DFT results

crystal & space group & system & functional & remark & result \\
\hline
densified vitreous SiO2 & - & one CO molecule, at one cell's bottleneck, in a ring of 7 Si and 7 O atoms, centred 1.92 Å from the nearest atom of the undisturbed glass, closest contact O to O 2.35 Å, at the transition state & r2SCAN+rVV10 & the glass is a bond-switching model & rigid-host harmonic ω_max of the guest 2160 cm-1; 2nd highest harmonic normal-mode frequency of the gas species with the glass network fixed 360 cm-1; 3rd highest harmonic vibrational wavenumber of the guest in the rigid glass 310 cm-1; 4th highest harmonic normal-mode frequency of the gas species with the glass network fixed 290 cm-1; 5th highest harmonic normal-mode frequency of the gas species with the glass network fixed 200 cm-1 \\
gas-phase dissociative ionization e⁻ + SiEt(NMe2)3 → Si(NMe2)3 + C2H5⁺ + 2 e⁻ & - & - & PBE0-D3(BJ)//ωB97X-D3(BJ) & not checked against measurements & 0 K thermochemical threshold energy 11.71 eV \\
[Ba(C5H7O2)(H2O)6]⁺(aq) & - & dodecahedral, singlet, ligand bound by 2 carbonyl O; ligand, in any protonation state: acetylacetonate & ωB97M-V/SMD//B3LYP-D4 with 12 explicit outer waters & - & intrinsic atomic orbital charge summed over the explicit outer waters 0.14 e \\
Si2W & I4/mmm & Si substituting for W at the (110) stacking fault, one half-crystal displaced by 1/4[1-11] relative to the other & RPBE on r2SCAN geometries & not checked against measurements; the reference site may not be converged & segregation energy at the site closest to the fault plane (negative = bound) -0.602 eV \\
a-Ga-Zn-O (cation ratio Ga:Zn = 5:1) & - & O atom (bonded to 2 Ga and 1 Zn; 3.43 Å from the defect) at interstitial H (charge -1; as a hydroxyl; nearest metals Ga at 2.6 Å, Zn at 2.7 Å, Ga at 3.1 Å, Ga at 3.2 Å and Ga at 3.3 Å) & HSE06 on r2SCAN geometries & such values missed their lab check; a learned potential made the glass; metals trap two of the electrons, and in HSE06 such forms are almost never as stable as charge +1; includes a lasting rearrangement of the glass & nuclear quadrupole coupling constant C_Q of ¹⁷O 3.93 MHz \\
missing Si atom near the interface of SiO2 with Si(001) (model 3) & - & 3.3 Å into the Si from interface 2, at a site bonded to 4 Si & HISS & one site in one model; a metastable level in HSE06; a nearby site is lower; a lower state of another sort isn't counted; the defect moves or rebonds away from this site; includes a wider rearrangement of the stack; the same calculation in HSE06 missed its lab check & thermodynamic charge-state transition energy (0/-2) from the top of the silicon valence band 1.18 eV; thermodynamic charge-state transition energy (-1/-2) from the top of the silicon valence band 0.92 eV \\
TaF5* + AlH2* → TaF4* + AlH2F* step on the (110) surface of Al3Ta with Al termination & - & - & harmonic transition-state theory on optB88-vdW//rev-vdW-DF2 & the same calculation in rev-vdW-DF2 missed its lab check on barriers & log10(kf/s⁻¹) at 200 °C, per site at unit coverages 12.1; log10(kf/s⁻¹) at 300 °C, per site at unit coverages 12.3; log10(kf/s⁻¹) at 400 °C, per site at unit coverages 12.3; log₁₀(k_−1/s⁻¹), reverse step, per site with θ = 1 for each reacting adsorbate, T = 300 °C 5.1 \\
Pt3I8 & P41212 & - & rev-vdW-DF2 & - & top of the phonon spectrum, neglecting LO/TO splitting 187 cm-1; zero-point vibrational energy (ZPVE) 0.018 eV per atom; molar vibrational entropy at 298 K (per mole of formula units) 535.4 J/(mol K) \\
first transition state in the aqueous oxidation of the Ge-Ge bond of GeHF2-GeH3 (a cluster model of germanium) by H2O2 & - & 3 further explicit waters, etchant at 1 mol/L, multistep oxidation; at this point: Ge-O forms and 2 H transfers & B3LYP-D4/C-PCM & - & interatomic distance r(Ge-Ge) for the bond to the departing group 2.442 Å; absolute value of the imaginary frequency 609 cm-1; interatomic distance r(Ge-O) for the developing bond 2.029 Å; angle between the forming bond and the leaving-group bond 89 ° \\
amorphous Mo65C35 & - & melt-quenched & DFT-PBEsol & some light atoms bonded to each other; a learned potential made the glass & density of states at the Fermi level 0.56 states/(eV atom) \\
a free-standing (010) film of 6 cation layers cut from polar orthorhombic (Pca21) ZrO2 & - & polar axis c, 2×1 cell, bare & HSE06 on r2SCAN+rVV10 geometries & not checked against measurements & γ_surf (mean of both faces) 1.6 J m-2; ΔE_tot w.r.t. the bulk P21/c phase 495.0 meV per cation; energy of the parent bulk crystal relative to the bulk monoclinic (P21/c) phase 62.7 meV per cation; magnitude of the vacuum-level step across the film 0.00 eV \\
gas-phase dissociative electron attachment e⁻ + SnMe3(OAc) → SnMe3 + OAc⁻ & - & - & r2SCAN-D4//ωB97X-D3(BJ) & not checked against measurements & 0 K thermochemical threshold energy 0.90 eV \\
rutile-type TiO2 with 2 substitutional Ba on the Ti sublattice and 2 vacancies on the O sublattice per 8-formula-unit cell & - & lowest arrangement found, stress-free, space group Ima2, the ideal rutile cell's axes a ≤ b, single domain at 0 K and fixed strain & DFT-PBEsol & the same calculation in r2SCAN+rVV10 missed its lab check; the rutile cell is probably only metastable; the rutile cell is partly reconstructed; functionals give different space groups; undoped rutile TiO2 comes out much too soft & lowest principal static k-value 11.5; intermediate principal static relative permittivity 20.9; largest principal static dielectric constant 21.4 \\
electron-impact dissociative attachment of InCl(OH2) gas forming In(OH2) and Cl⁻ & - & - & r2SCAN-D4//ωB97X-D3(BJ) & not checked against measurements & 0 K thermochemical threshold energy 1.09 eV \\
TaF4(a) → TaF3(a) + F(a) on the Si-terminated (10-12) face of TaSi2 & - & - & optB88-vdW//rev-vdW-DF2 & this method puts whole depositions too far uphill & reaction energy relative to isolated adsorbed species, without coadsorbate interactions 0.33 eV \\
the gas-phase dissociative ionization e⁻ + MnO3 → MnO2 + O⁺ + 2 e⁻ & - & - & r2SCAN-D4//ωB97X-D3(BJ) & not checked against measurements; the double hybrid and the other functionals disagree & 0 K thermochemical threshold energy 18.17 eV \\
pristine Ru(0001) against a methylated amorphous SiO2 model of SiOCH bearing 2.8 Si-CH3 and 1.4 OH groups per nm² & - & initial uptake of tricarbonyl(trimethylenemethane)ruthenium after the inhibitor benzotriazole (100 Pa; a full layer wherever it stays), precursor pressure of 10 Pa & transition-state theory on rev-vdW-DF2//r2SCAN+rVV10 (no better than guessing on published processes) & this method missed its lab check on sticking probabilities; first steps on ideal surfaces, not a film's selectivity; one patch of a glass that a learned potential made; the limits are for a further step that takes 1 s or no time; the slab may have a lower form; this approach missed its lab check on selectivity; uptake on Ru(0001) is rough; uptake on SiOCH may be too low & log10 uptake-rate ratio, Ru(0001) over SiOCH, at 250 °C (lower bound) 9.9; log10 uptake-rate ratio, Ru(0001) over SiOCH, at 350 °C (lower bound) 8.2; upper bound on log10 of the uptake-rate ratio, Ru(0001) to SiOCH, at 250 °C 12.2; upper bound on log10 of the uptake-rate ratio, Ru(0001) to SiOCH, at 350 °C 12.3 \\
loss of one H atom from adsorbed CH3N to the Ni(111) surface, leaving CH2N* and H* & - & - & optB88-vdW//rev-vdW-DF2 & the same calculation in rev-vdW-DF2 missed its lab check & intrinsic activation energy of the surface step, from the adsorbed reactant 0.96 eV \\
bare (10-10) surface of wurtzite ZnO & - & ligand transfer O* + CF4 → O-CF3* + F*, which hands F to a top Zn atom (originally bonded to 3 O), 1.34 nm^2 surface supercell & rev-vdW-DF2//r2SCAN+rVV10 & not checked against measurements & energy barrier from the adsorbed state 2.03 eV; ETS relative to the separated reactants 1.83 eV; reverse barrier 3.25 eV; effective activation energy Ea,eff (largest uphill climb from any state to a later one) 2.03 eV \\
amorphous SiO2 with one OH group to six Si (modelled as Si36O75H6) & - & reaction Si-OH + HCl → Si-Cl + H2O of one molecule with one Si-OH bond, at one 1.61 Å bond picked for a low transition state, with the attacked Si bonded to 4 O, and the leaving O to 1 H and 1 Si at an angle of 125° to the bond & r2SCAN on r2SCAN+rVV10 geometries & not checked against measurements; the glass is a bond-switching model & energy of the unreacted molecule adjacent to the bond vs. the isolated molecule and guest-free glass -0.04 eV \\
180° DW on (11-20) in wurtzite-type Zn0.750Cd0.250O & - & {11-20} inversion domain boundary, 240 sites, one random draw of the alloy disorder & r2SCAN+rVV10 & - & lattice parameter a of a single domain 3.315 Å; single-domain lattice constant c 5.320 Å \\
gas-phase conversion of SiCl(CH3)3 to CH3Si(CH3)2SiH3 via silylation by SiH4 with release of HCl & - & - & CCSD(T)//ωB97X-D3(BJ) & not checked against measurements & heat of reaction ΔH at 298 K 117.8 kJ mol⁻¹ \\
C54 Si2Ti & Fddd & diffusion of silicon-site arsenic via silicon vacancies, path: the lowest for long-range travel along one line & DFT-PBEsol & a rival form or path lies close; not checked against measurements & volume of migration, defined as +∂Em/∂p 3.7 Å³; slope of migration energy vs. tensile biaxial strain in the (001) plane -63 meV/%; strain derivative of the migration barrier for uniaxial stress along [100] (tensile strain positive) -21 meV/% \\
gaseous TiHCl & - & name: chlorohydridotitanium & ωB97M-V//ωB97X-D3(BJ) & the singlet is spin-contaminated, so the true gap is probably about twice this & E(singlet) − E(triplet) 0.36 eV \\